Simulation summary

Be₂HgZnTe₄ in No. 156; PBEsol; average volume per atom: 26.4 Å^3/atom
Cu₂HgSiSe₄ in No. 121; MS2 (remark: doubtful: it includes the strain energy of another functional's geometry); ΔE_f: -0.23 eV/atom
SnS₂ in No. 140; PBEsol; average volume per atom: 21.7 Å^3/atom
AlSiP in No. 156, -3% biaxial strain in the (0001) plane; PBEsol; lowest Γ-point phonon frequency excluding acoustic modes (imaginary reported as negative): 85.32 cm-1; isotropic average of the lattice thermal conductivity tensor at room temperature: 65.92 W/m-K; basal-plane (⊥ c) lattice thermal conductivity at room temperature: 67.34 W/m-K; κ_L along the c axis at room temperature: 63.07 W/m-K; direction-averaged lattice contribution to the thermal conductivity at room temperature with every element isotopically pure: 66.56 W/m-K
Li3Lu2ScS6 in P-31m; r2SCAN; ε(0): 20.3
Mo₂Co₅NiAl₄ in No. 139; SevenNet-l3i5 (machine-learned potential); modulus of rigidity (Hill average): 70.22 GPa; VRH Young's modulus: 189.5 GPa; highest phonon frequency at q = 0 for the cell used in the calculation: 375.3 cm-1; E_mix (ref. MoNi₃Al₂ and MoCo₃Al₂, both P4/mmm): 5.052 meV/atom; VRH Poisson's ratio: 0.349; longitudinal wave velocity of the polycrystalline aggregate: 6.464 km s⁻¹
Cu₃AuIn₈ in No. 221; PBEsol; density of states within about 0.4 eV of the Fermi energy: 0.320 states/eV per atom; modulus of rigidity (Hill average): 26.50 GPa; VRH Young's modulus: 70.67 GPa; highest phonon frequency at q = 0 for the cell used in the calculation: 172.4 cm-1; VRH Poisson's ratio: 0.334; longitudinal wave velocity of the polycrystalline aggregate: 3.524 km s⁻¹
Ti₃Sn in No. 123; r2SCAN; density of states within about 0.2 eV of the Fermi energy: 1.221 states/eV per atom; mean Fermi velocity ⟨v_F⟩: 1.959 10⁵ m/s; intraband plasma frequency ω_p (isotropic average): 2.876 eV; in-plane Drude plasma frequency: 2.872 eV; unscreened plasma frequency along c: 2.883 eV; (ρλ)_avg over directions: 16.66 10⁻¹⁶ Ω m²
Sc3Ga in Pm-3m; r2SCAN; average volume per atom: 21.0 Å^3/atom
NaMgCuF₆ in No. 149; SCAN; largest on-site spin moment: 1.202 Bohr magnetons
Zr₃TiO₈ in No. 215, -0.8% biaxial strain in the (001) plane; AM05; strain energy E_s: 2.053 meV/atom; mean in-plane stress σ_∥ (positive = tensile): -3.507 GPa
LaZrCo2Si2 in P-3m1, -1% biaxial strain in the (0001) plane; OFR2; density of states within about 0.2 eV of the Fermi energy: 0.783 states/eV per atom
Sn₂Se₃Te in No. 187; rMS-RPBEl; calculated bandgap: 0.00 eV
Cd₄Al₂PNO₄ in No. 8; r2SCAN+D3(BJ); orientationally averaged effective hole mass (harmonic average): 0.901 m0; highest phonon frequency at q = 0 for the cell used in the calculation: 756.2 cm-1; E_mix (ref. Cd₂AlNO₂ and Cd₂AlPO₂, both Cmc21): 34.87 meV/atom
Heusler Co₂FeSi, -3.6% uniaxial strain along [001]; HSEsol; magnetic moment per atom: 1.50 μ_B/atom; vs experiment: unstrained Co2FeSi (L2_1, Fm-3m): saturation moment per atom = 1.5 μB (5 K, bulk, prepared at 1000 C)
BeInAlTe₂Se₂ in No. 5; MACE-MPA-0 (machine-learned potential); speed of sound (shear waves, polycrystal): 2.125 km s⁻¹; Debye temperature from elastic constants: 231.2 K
Mg2Sn3PbAs4 in Pm; r2SCAN; density of states within about 0.4 eV of the Fermi energy: 0.234 states/eV per atom; modulus of rigidity (Hill average): 25.34 GPa; VRH Young's modulus: 63.85 GPa; highest phonon frequency at q = 0 for the cell used in the calculation: 204.3 cm-1; E_mix (ref. MgSn₂As₂ and MgPb₂As₂, both R3̄m): 4.671 meV/atom; VRH Poisson's ratio: 0.260
Ba₂TiTaO₆ in No. 123, on the lattice of Ba2ZrTaO6; rMS-RPBEl; density of states within about 0.2 eV of the Fermi energy: 0.273 states/eV per atom
SrCoF₆ in No. 166, +2.25% uniaxial strain along [1-100]; PBEsol (remark: doubtful; without LO-TO splitting); highest-frequency Γ mode without LO–TO splitting: 615 cm-1
Zr₂VB₄ in No. 71; r2SCAN; average volume per atom: 11.0 Å^3/atom
Nb₆CN₅ in No. 164; LDA; density of states within about 0.4 eV of the Fermi energy: 0.456 states/eV per atom
YMoO₃ in No. 62, +2.4% uniaxial strain along [001]; MS-PBEl (remark: not the ground state); magnetic moment per atom: 0.60 μ_B/atom
ScBi₂SbS₆ in No. 1, -2.4% uniaxial strain along [001]; r2SCAN (remark: without LO-TO splitting); highest-frequency Γ mode without LO–TO splitting: 357 cm-1
VOs in No. 221; PBEsol; ρ: 15.00 g/cc; average nearest-neighbor distance: 2.588 Å; a: 2.989 Å; average Os-site bond length (8 nearest neighbors): 2.588 Å
chalcopyrite CuGaTe₂; HSE06; calculated bandgap: 1.32 eV; vs experiment: band gap = 1.2 eV (chalcopyrite, 300 K)
Y₂LuAlO₆ in No. 148, -2% biaxial strain in the (10-10) plane; SevenNet-l3i5+D3(BJ) (machine-learned potential); strain energy E_s: 7.884 meV/atom; mean in-plane stress σ_∥ (positive = tensile): -5.287 GPa
Li₂CaOTe in No. 123; PBEsol; ΔE_f: -1.76 eV/atom
TaMnIrAl in No. 216, +1.5% uniaxial strain along [111], other dimensions held; LAK; strain energy E_s: 4.148 meV/atom; uniaxial tensile stress (negative in compression): 6.206 GPa
HfSc₃Ta₄Ga₄ in No. 107, -4.5% uniaxial strain along [100], other dimensions held; SevenNet-0 (machine-learned potential); lowest Γ-point phonon frequency excluding acoustic modes (imaginary reported as negative): 25.21 cm-1
SC16 AlAs; r2SCAN+D4; ΔE_f: -0.44 eV/atom; vs experiment: AlAs (F-43m): formation enthalpy = -28 kcal/mol
MgTiAuZn in No. 216, on the lattice of MgZrAuZn; HSE06; density of states within about 0.2 eV of the Fermi energy: 0.417 states/eV per atom; mean Fermi velocity ⟨v_F⟩: 5.165 10⁵ m/s
Mg₆S₂Te₃Se in No. 8; r2SCAN; lowest Γ-point phonon frequency excluding acoustic modes (imaginary reported as negative): 38.42 cm-1; average electronic part of the relative permittivity: 4.548; direction-averaged n(0): 2.132